Simulation summary

Formula	Space group	System	measured	Theory	Calculated band gap [eV]
lithium silver oxide LiAg7O4	C2/m, No. 12	biaxially strained by +3% in the (100) plane	-	PBE+D3(BJ)	0.21
Ge11Si	Cm, No. 8	-	-	MS2	0.29
Rh-Co compound RhCo3	Cmmm, No. 65	+3% shear deformation between [001] and [010]	-	PBE	0.00
TiTaRu2	P4/mmm	+1% uniaxial strain along [001]	-	PBEsol	0.00
tantalum niobium oxide TaNbO5	Pm, No. 6	under 6 GPa pressure	-	HSE06@PBE	3.90
ordered Ba0.5Sr0.5ZrO3	Amm2, No. 38	biaxially strained by +3% in the (001) plane	-	PBE	2.95
KLiSnN2	P-4m2	+1% biaxial strain in the (100) plane	-	PBEsol	0.54
rock-salt sodium fluoride	-	-	band gap = 11.9 eV	GW (G0W0@LDA)	10.77